Calculated properties

| Compound | Symmetry | Case | Theory | Result | experiment |
|---|---|---|---|---|---|
| Tb3O4F | R-3m, no. 166 | - | r2SCAN meta-GGA | volume 13.5 Å³ per atom | - |
| ScBeSi | P63/mmc | (0001) surface | r2SCAN+rVV10 | surface energy 2.16 J/m² | - |
| BiInSe2 | R-3m | - | HSE06 hybrid DFT | formation energy -0.39 eV per atom | - |
| ReIrSi3 | Pbcn, no. 60 | - | HSE06 hybrid DFT | calculated least direct gap 1.10 eV | - |
| Ag2Ge2Sb2Se5S | P21, no. 4 | - | r2SCAN meta-GGA | volume 26.0 Å³ per atom | - |
| DyMg2Rh3 | P-3m1, no. 164 | - | DFT (PBEsol) | volume 16.1 Å³ per atom | - |
| vanadium pentoxide (V2O5) | P21/m, no. 11 | non-spin-polarized | r2SCAN+U+rVV10 | density 3.54 g/cm³ | V2O5 (Pmmn): density 3.357 g/cm³ |
| BaSr3Al2Ir2SbAsO6 | P4mm | - | r2SCAN meta-GGA | formation energy -2.35 eV per atom | - |
| Li2BaGaAlO2N2 | P2/m, no. 10 | - | DFT-LDA | density 4.91 g/cm³; energy above competing phases 34 meV/atom | - |
| LaBiO2S | Cmcm | (130) surface | r2SCAN meta-GGA | ionization energy 4.91 eV | - |
| ReRuOsB6 | Ama2, no. 40 | - | r2SCAN, with independent particles | film's extinction coefficient k at 248 nm 2.30; film's refractive index n at 248 nm 3.06 | - |
| GaAl4N5 | I-4m2, no. 119 | temperature: 300, grain: 20 | r2SCAN meta-GGA | lattice thermal conductivity in its best direction at 300 K by the Boltzmann equation in r2SCAN 152.98 W/(m K); mean lattice thermal conductivity with one isotope of each element at 300 K by the Boltzmann equation in r2SCAN 127.09 W/(m K); share of the heat-carrying phonons' scattering that is by four-phonon collisions at 300 K by the Boltzmann equation in r2SCAN 2.0 %; free path beyond which half of the heat is carried at 300 K by the Boltzmann equation in r2SCAN 135.7 nm; lattice thermal conductivity along a at 300 K by the Boltzmann equation in r2SCAN 152.98 W/(m K); lattice thermal conductivity along b at 300 K by the Boltzmann equation in r2SCAN 152.98 W/(m K) | - |